Simulation summary

formula; symmetry; system; method; remark; result
one Ti-for-Sc substitution 2.6 Å deep in ScSi(010) with Sc termination; -; axes c < a < b; RPBE on rescaled rev-vdW-DF2 geometries; the same calculation in rev-vdW-DF2 missed its lab check on pure metals; "energy to replace one scandium atom with titanium using the elemental solids as reservoirs 0.43 eV; segregation energy ΔE_seg referenced to a like site 4.8 Å beneath the surface (negative values favour this site) 0.01 eV"
gas-phase dissociation SnMeBr3⁻ → SnMeBr2⁻ + Br; -; -; ωB97M-V//ωB97X-D3(BJ); not checked against measurements; ΔE of dissociation at 0 K 1.90 eV
gaseous RuHCl2; -; name: dichlorohydridoruthenium; ωB97X-D3(BJ); -; E_ZPE 0.237 eV
Al; Fm-3m; interstitial H, another low site, H next to 6 Al, 1.99 Å from the nearest ideal Al site; r2SCAN; -; shortest H-Al interatomic distance 2.03 Å
amorphous HfO2 with 6.7 OH per nm²; -; "reaction Ru(tmm)(CO)3 → Ru(tmm)(CO)2* + CO (Ru(tmm)(CO)3 = tricarbonyl(trimethylenemethane)ruthenium) at a full inhibitor layer of trimethoxy(propyl)silane (bound by Si(nPr)(OMe)3 + H* → SiC5H13O2* + CH4O; 2.5 per nm²), less one molecule per cell,, 1.19 nm² cell, gas at 10 Pa"; transition-state theory on optB88-vdW//r2SCAN+rVV10; "not checked against measurements; one patch of a glass that a learned potential made; with estimated vibrations"; "lg(r_net / s⁻¹) per site, competing pathways excluded, T = 150 °C -14.7; lg(r_net / s⁻¹) per site, competing pathways excluded, T = 250 °C -12.0; lg(r_net / s⁻¹) per site, competing pathways excluded, T = 350 °C -10.1"
clean W(110) surface; -; reaction Mo(C6H6)2 → Mo(C6H6)* + C6H6*, in-plane cell area 1.13 nm²; rev-vdW-DF2//r2SCAN+rVV10; "r2SCAN+rVV10 missed its lab check on barriers; a higher saddle may lie on the way; crowded by its periodic images; the adsorbed molecule has a nearly broken bond"; activation energy Ea referenced to the adsorbed state 1.42 eV
an isolated pair of neutral Sr and Bi atoms; -; lowest electronic state found, relative to the separate atoms; scalar-relativistic r2SCAN; "not checked against measurements; lacks spin-orbit coupling, which matters here"; "V(r = 1.8 Å) 15.24 eV; V(r = 2 Å) 7.076 eV; V(r = 2.2 Å) 2.863 eV; V(r = 2.4 Å) 0.802 eV; V(r = 2.6 Å) -0.318 eV; V(r = 2.8 Å) -0.922 eV"
reaction Mo(NH2)(Cp)* + H* → Mo(NH2)* + CpH* on Mo/N-terminated β-Mo2N(001); -; -; harmonic transition-state theory on rev-vdW-DF2; "this method missed its lab check on barriers; only an estimate, as no saddle converged"; "log10 of the site-normalized forward rate constant in s⁻¹ at unit coverages, 200 °C -12.2; log10 of the site-normalized forward rate constant in s⁻¹ at unit coverages, 300 °C -7.9; log10 of the site-normalized forward rate constant in s⁻¹ at unit coverages, 400 °C -4.8; log10 of the reverse reaction rate per site in s⁻¹ at unit coverages and 300 °C 0.4"
oxidation of the Ge-Si bond in the SiGe cluster model GeH(SiH3)F-SiH3 by aqueous peracetic acid; -; 3 additional explicit water molecules, 1 M etchant, stepwise oxidation; LC-ωPBE-D3(BJ)/SMD//B3LYP-D4; "this method missed its lab check; the change with temperature is unreliable; ωB97M-V's barriers for Ge and SiGe are far above those from measured etch rates"; log10(k_Eyring/s⁻¹) per bond at 80 °C with 1 mol/L etchant -4.8
BN; F-43m; antiphase boundary on (110), after sliding sideways from the ideal structure, under 3% compressive strain along the plane's normal, counting the work against that constant stress; HSE06 on r2SCAN geometries; not checked against measurements; planar fault energy 6307 mJ/m²
amorphous Al2O3 with 7.2×10¹⁴ OH/cm²; -; "reaction MoCl5 → MoCl4* + Cl* at a full inhibitor layer of CF3C2H4SH (bound by CF3C2H4SH + OH* → C3H4SF3* + H2O; 2.7 per nm²), less one molecule per cell,, cell footprint 1.11 nm², gas pressure set to 10 Pa"; transition-state theory on rev-vdW-DF2//r2SCAN+rVV10; "not checked against measurements; from a constrained structure, not a true saddle; one patch of a glass that a learned potential made; the slab has a lower form; with estimated vibrations"; log10 of the surface reaction rate constant relative to the adsorbed state, k in s⁻¹, T = 400 °C 2.2
amorphous In-Zn oxide (In:Zn = 1:5); -; "O atom (neighbours Zn at 1.93 Å (which has 4 O), Zn at 2.00 Å (4 O), In at 2.10 Å (5 O), Zn at 2.16 Å (5 O); 2.53 Å from the defect) at an O vacancy (charge +2; the missing O was bonded to 3 In and 2 Zn; nearest metals In at 2.5 Å, In at 2.5 Å, Zn at 2.5 Å, In at 2.6 Å and Zn at 2.7 Å)"; HSE06 on r2SCAN geometries; "such values missed their lab check; a learned potential made the glass"; "¹⁷O quadrupole coupling constant (C_Q) 3.02 MHz; η (EFG) 0.53"
gaseous InF2I; -; name: difluoroiodoindium; B2GP-PLYP-D3(BJ)//ωB97X-D3(BJ); not checked against measurements; "vertical ionization energy 10.64 eV; adiabatic ionisation energy 10.14 eV; adiabatic electron affinity 2.40 eV"
interstitially incorporated Al in amorphous Si4O5N2; -; εF = Eg/2, referenced to the VBM; DD-PBE0 on r2SCAN geometries; "not checked against measurements; a learned potential made the glass"; stable charge state q 1 e
amorphous In-Ga-Zn oxide (In:Ga:Zn = 2:1:1); -; "H atom (of a hydroxyl; nearest O at 0.977 and 2.00 Å; its O has In at 2.18 Å (which has 5 O), In at 2.28 Å (6 O), In at 2.38 Å (5 O)) at interstitial H (charge +1; as a hydroxyl; nearest metals In at 2.6 Å, Ga at 2.6 Å, In at 2.7 Å, Ga at 2.8 Å and In at 2.8 Å)"; LAK on r2SCAN geometries; "such values missed their lab check, which had only other elements; a learned potential made the glass"; "²H NMR quadrupolar coupling parameter C_Q 0.261 MHz; η (EFG) 0.05"
SiH3F on Si-terminated tetragonal WSi2(112); -; -; RPBE//rev-vdW-DF2; the same calculation in rev-vdW-DF2 missed its lab check; "adsorption energy, with more negative values meaning stronger binding 0.09 eV; reaction energy to form it from the gases HF, SiH4 and H2 -0.89 eV"
α-cristobalite SiO2(101) with 4.9 single silanols per nm²; -; "etch step (*O)3Zr(OH) + HCl(g) → (*O)3ZrCl + H2O(g) (HCl replacing OH; Zr in place of the reacting Si atom), 1.63 nm² cell"; r2SCAN+rVV10; -; new Zr-Cl bond length in the product 2.38 Å
hydrogen interstitial (H_i) in a-In-Ga-Zn-O with In:Ga:Zn = 3:1:2; -; structure 7, 168 atoms per cell; HSE06; "a learned potential made the glass; not checked against measurements; the RPA puts such levels lower in energy"; "position of the (+1/-1) defect level below the bottom of the conduction band (energetically most favourable site for each charge, hydride centres only at -1) -0.90 eV; thermodynamic (+1/-1) level measured downwards from the conduction band minimum, with the site optimized separately for each charge state -0.65 eV"
gaseous NbO(OMe)3; -; name: trimethoxooxoniobium; ωB97X-D3(BJ); -; E_ZPE 3.513 eV
the reaction CHNH* → CNH* + H* on Ni/Si-terminated NiSi(111); -; -; harmonic transition-state theory on optB88-vdW//rev-vdW-DF2; the same calculation in rev-vdW-DF2 missed its lab check on barriers; "log10(k1/s⁻¹), forward step, T = 200 °C -2.2; log10(k1/s⁻¹), forward step, T = 300 °C 0.6; log10(k1/s⁻¹), forward step, T = 400 °C 2.6; log10 of the reverse reaction rate per site in s⁻¹ at unit coverages and 300 °C 2.6"
polar orthorhombic (Pca21) ZrO2 with In on 3.12% of the cation sites and Nb on 3.12% of the cation sites; -; stress-free, one quasi-random Zr30InNbO64 cell; HSE06; not checked against measurements; calculated electronic band gap (counting any defect levels) 4.78 eV
vacancy-compensated Sb-doped ZrO2 (monoclinic, P21/c) with 12.5% Sb on cation sites and 3.12% vacancies on O sites; -; unstressed, disorder represented by a single Zr28Sb4O62 quasirandom cell; r2SCAN+rVV10; -; "effective coordination number of Sb 4.2; mean bond length at Sb sites 2.096 Å; effective coordination number of Zr 6.5; mean bond length at Zr sites 2.134 Å; effective coordination number of O 3.3; mean bond length at O sites 2.135 Å"
Y2C3; I-43d; at the r2SCAN equilibrium geometry; PBEsol + Boltzmann transport with a constant mean free path; not checked against measurements; "transverse ordinary magnetoresistance Δρ/ρ0 (three-axis mean, B × mean free path = 100 T·nm) 3.5 %; transverse ordinary magnetoresistance Δρ/ρ0 (three-axis mean, B × mean free path = 1000 T·nm) 96 %; relative resistivity change from orbital motion in a longitudinal magnetic field, averaged over three axes at Bℓ = 100 T nm 1.3 %; relative resistivity change from orbital motion in a longitudinal magnetic field, averaged over three axes at Bℓ = 1000 T nm 13 %"
Ru self-diffusion along the Σ13 (31-40)[0001] symmetric tilt grain boundary in hcp Ru; -; -; PBEsol; the same calculation in r2SCAN missed its lab check; "E_f(V_Ru) 1.50 eV; formation energy of the Ru self-interstitial atom (SIA) 2.27 eV"
gas-phase ion-pair formation e⁻ + IrMe(CO) → IrMe⁻ + CO⁺ + e⁻; -; -; PBE0-D3(BJ)//ωB97X-D3(BJ); not checked against measurements; thermodynamic threshold (T = 0 K) 15.34 eV
dissociative electron capture by gaseous CuFCl to give CuCl + F⁻; -; -; PBE0-D3(BJ)//ωB97X-D3(BJ); not checked against measurements; thermodynamic threshold (T = 0 K) 0.12 eV
W occupying a single Si vacancy 1.4 Å below the MnP-type RhSi(011) surface with Si termination; -; b < a < c setting; rev-vdW-DF2; "this method missed its lab check on pure metals; a whole plane shifted sideways, so it may depend on the slab's size; reference state: a whole plane shifted sideways, so it may depend on the slab's size"; segregation energy ΔE_seg referenced to a like site 4.2 Å beneath the surface (negative values favour this site) -0.19 eV
clean AlN(10-10); -; "surface Al atom (bonded to 3 N, and to O of the adsorbate; 0.1 Å above the adsorbate-free surface's top heavy atom) beside intact adsorbed acetylacetone (enol), coverage 1.08 × 10¹⁴ cm⁻²"; HSE06 ΔSCF on r2SCAN+rVV10 geometries; "its lab check passed, but had no case like this; its calibration, in a metal, may not carry over; at best metastable, as a reacted form is lower"; Al 2p3/2 BE (vs. E_vac of the adsorbate-free surface, one-point calibration to experiment) 78.34 eV
reaction WH2F2(g) → WHF2(g) + H(g); -; -; CCSD(T)//ωB97X-D3(BJ); "not checked against measurements; a ground state's spin is unsure"; bond dissociation energy at 0 K 2.94 eV
the aqueous cleavage of the Ga-P bond of Ga(OH)2(H2O)-PH2 (a cluster model of GaP) by water; -; 3 further explicit waters, in pure water, hydrolysis; r2SCAN-D4/SMD//B3LYP-D4; "this method missed its lab check; the metal has fewer neighbors than in many solids, so may react far more easily than its film; the metal may hold too few waters; ωB97M-V's barriers on metals are below measured ones"; "Δ‡G at 25 °C (greatest increase from the reactants or any preceding local minimum) 55.0 kJ/mol; log₁₀(k_TST/s⁻¹) per bond (pure H₂O, 25 °C) 3.2"
reaction Rh(acac)(cod)* + O* → Rh(CH3C(O)CHC(CH2)O)(cod)* + OH* on Rh(211); -; acac: acetylacetonate, cod: 1,5-cyclooctadiene; harmonic transition-state theory on r2SCAN+rVV10//rev-vdW-DF2; "the same calculation in rev-vdW-DF2 missed its lab check on barriers; the slab's lower magnetic state isn't used"; "log10 of the site-normalized forward rate constant in s⁻¹ at unit coverages, 200 °C 3.2; log10 of the site-normalized forward rate constant in s⁻¹ at unit coverages, 300 °C 4.8; log10 of the site-normalized forward rate constant in s⁻¹ at unit coverages, 400 °C 6.0; log10 of the reverse reaction rate per site in s⁻¹ at unit coverages and 300 °C -7.6"
loss of one O atom from adsorbed CH3N(CH3)CH2C(CH3)O to the Al/Ni-terminated NiAl(110) surface, leaving CH3CCH2N(CH3)CH3* and O*; -; -; optB88-vdW//rev-vdW-DF2; the same calculation in rev-vdW-DF2 missed its lab check; "transition-state energy relative to the adsorbed reactant 0.53 eV; ETS relative to the gas-phase reactant -1.17 eV"